[HSE06 hybrid DFT] monoclinic HfO2 (P21/c), Si on Hf's site next to Sn on Hf's site, charge +1, spin 1/2, about C1 symmetry: net spin magnetization summed over all Hf sites = -0.02 electrons, net spin magnetization summed over all O sites = 1.03 electrons, net spin magnetization summed over all Si sites = -0.01 electrons, net spin magnetization summed over all Sn sites = 0.00 electrons